Calculations on PtIrGeSi (Pmn21) with SevenNet-0 (machine-learned potential) yield an E_form of -0.59 eV per atom.

Calculations on CaHg2As2 (I4/mmm) with DFT (PBEsol) yield an E_form of -0.30 eV per atom.

Calculations on the cesium gold lithium chloride CsAuLiCl3 (Ama2) with DFT (PBE) yield an E_form of -1.33 eV per atom.

Calculations on the rubidium niobium oxide Rb3NbO8 (I-42m) with r2SCAN meta-GGA (remark: doubtful: it includes the strain energy of another functional's geometry) yield an E_form of -1.51 eV per atom.

With DFT (PBE), we obtain for wurtzite GaP (P63mc) an E_form of -0.42 eV per atom. When GaP (zincblende, F-43m) is measured, the formation enthalpy is -100.4 kJ/mol (298.15 K).

Calculations on tungsten diarsenide (WAs2) (C2/m) with PET-OMat-S (machine-learned potential) yield an E_form of -0.06 eV per atom.

With PBE+D3(BJ), we obtain for the platinum telluride PtTe (R-3m) an E_form of -0.32 eV per atom.

With optB88-vdW, we obtain for cubic BaCl2 (Fm-3m) (remark: doubtful: it includes the strain energy of another functional's geometry) an E_form of -2.85 eV per atom. When BaCl2 (Pnma) is measured, the formation enthalpy is -855 kJ/mol (298 K).

Calculations on the titanium niobium oxide TiNbO4 (P-421m) with DFT (PBE) yield an E_form of -2.77 eV per atom.

Calculations on the Ru-Pt-Ni compound Ru2PtNi (P-6m2) with DFT (PBEsol) yield an E_form of 0.16 eV per atom.

Calculations on the magnesium cadmium zinc oxide Mg2CdZn2O5 (Imm2) with DFT (PBEsol) yield an E_form of -1.83 eV per atom.

With DFT (PBEsol), we obtain for the strontium bismuth oxide Sr3Bi2O8 (R-3m) an E_form of -1.77 eV per atom.